| Compound | Symmetry | System | Theory | Remark | Result |
|---|---|---|---|---|---|
| Zn2SeTe | P3m1 | +1% biaxial strain in the (0001) plane | PET-OMat-S+D3(BJ) (machine-learned potential) | without LO-TO splitting | maximum zone-center phonon frequency (no LO-TO splitting) 211 cm^-1 |
| In5AlSb6 | P3m1 | - | r²SCAN | - | formation energy -0.2 eV/atom |
| tantalum silicide (TaSi) | Cmmm | - | LDA | - | crystallographic density D_x 11.43 g/cm^3; average distance from each atom to its closest neighbor 2.567 Å; lattice parameter a 3.509 Å; unit-cell edge length b 4.618 Å; lattice parameter c 3.748 Å; ⟨d_NN⟩ (Ta site, 12-fold coordination) 2.814 Å |
| platinum cobalt nickel boride (PtCo2NiB4) | Pm | -0.5% (100) biaxial strain | PBEsol | - | volume 8 Å³/atom |